Simulation summary

Task: estimate the r2SCAN meta-GGA result for D03 Mn₃Si.
Answer: net magnetic moment μ 0.25 μB/atom

Q: What does r2SCAN meta-GGA give for AuGaSiO5 (Cmcm)?
A: The net magnetic moment μ is 0.00 μB/atom.